Computed values

* Ca2MgIr4Ge3 in P-4m2, no. 115: r²SCAN average interband contribution to Im(ε) in the 800–2500 nm range 33
* Zr3Ir7Si4 in C2/m, no. 12: r²SCAN average interband contribution to Im(ε) in the 800–2500 nm range 28
* ScZr2InC in P4/mmm, no. 123: r²SCAN average interband contribution to Im(ε) in the 800–2500 nm range 7.4
* V4InC2P in P-6m2, no. 187: r²SCAN average interband contribution to Im(ε) in the 800–2500 nm range 30
* Sr4Pt3Au in Pmm2, no. 25: r²SCAN average interband contribution to Im(ε) in the 800–2500 nm range 11
* Ca2HfIr4Ge3 in P-4m2, no. 115: r²SCAN average interband contribution to Im(ε) in the 800–2500 nm range 24
* HfPd6Pt5 in Immm: r²SCAN average interband contribution to Im(ε) in the 800–2500 nm range 66
* V4W in R-3m, no. 166: r²SCAN average interband contribution to Im(ε) in the 800–2500 nm range 32
* Pd8Ge2P in C2/m: r²SCAN average interband contribution to Im(ε) in the 800–2500 nm range 26
* Ti3W3B4 in Amm2: r²SCAN average interband contribution to Im(ε) in the 800–2500 nm range 31
* Ti2P in Pnma: r²SCAN average interband contribution to Im(ε) in the 800–2500 nm range 36
* Hf3Cu2 in I4/mmm, no. 139: r²SCAN average interband contribution to Im(ε) in the 800–2500 nm range 39
* Zr4NiN2 in Cmcm, no. 63: r²SCAN average interband contribution to Im(ε) in the 800–2500 nm range 32
* TiTe3 in Cmcm, no. 63: r2SCAN+rVV10 average interband contribution to Im(ε) in the 800–2500 nm range 16
* YMnFeB2 in I-4m2, no. 119: r²SCAN average interband contribution to Im(ε) in the 800–2500 nm range 31
* Zr3Pd4In2 in P-3m1: r²SCAN average interband contribution to Im(ε) in the 800–2500 nm range 48